DFT results

pair of Pt(111) electrodes separated by amorphous Al2O3, Al atom (bonded to 5 O at 1.73 to 2.00 Å; 4.1 Å into the amorphous Al2O3 from the electrode's outer plane) in a stack / PBEsol ΔSCF on r2SCAN geometries (remark: atoms' shifts narrowly missed their lab check; one small model of the interface; the shift's zero is unsure by a few tenths of an eV; the frozen core made Al's shifts 12% off in test molecules) / core-level Al 2p binding-energy shift (relative to the mean line 3 to 5.5 Å from the metal in the amorphous Al2O3): -0.65 eV / initial-state part of the Al 2p shift (relative to the mean line 3 to 5.5 Å from the metal in the amorphous Al2O3): -0.64 eV / final-state (screening) part of the Al 2p shift (relative to the mean line 3 to 5.5 Å from the metal in the amorphous Al2O3): -0.01 eV
Al2O3/Al0.25Ga0.75N(0001) stack, Al atom (bonded to 3 O at 1.75 to 1.83 Å and 1 Al at 2.54 Å; 1.5 Å from the defect's centre; 3.1 Å into the amorphous Al2O3 from the interface at the N face (000-1) of Al0.25Ga0.75N) at an O vacancy (charge 0; 2.9 Å into the amorphous Al2O3 from the interface at the N face (000-1) of Al0.25Ga0.75N) in a stack / r2SCAN ΔSCF on HSE06 geometries (remark: atoms' shifts narrowly missed their lab check; one small model of the interface; the glass has partly ordered; the frozen core made Al's shifts 12% off in test molecules; includes this model's interface dipole) / core-level Al 2p binding-energy shift (relative to the mean line inside the Al0.25Ga0.75N without the defect): 0.15 eV
interface model of orthorhombic Hf0.5Zr0.5O2(100) on a-Al2O3, Al atom (bonded to 6 O at 1.88 to 2.13 Å; 4.5 Å into the amorphous Al2O3 from the interface) in a stack / r2SCAN ΔSCF on HSE06 geometries (remark: atoms' shifts narrowly missed their lab check; one small model of the interface; the alloy is an ordered stand-in; the frozen core made Al's shifts 12% off in test molecules) / core-level Al 2p binding-energy shift (relative to the mean line inside the amorphous Al2O3): 0.55 eV
α-Al2O3, Ir_i defect, charge -1, atom: Al with 5 O at 1.75 to 2.25 Å and 1 Ir at 2.20 Å, 2.2 Å from the defect / HSE06 ΔSCF on r2SCAN geometries (remark: such values missed their lab check, which had only other elements) / core-level Al 2p binding-energy shift (relative to the perfect crystal): -1.36 eV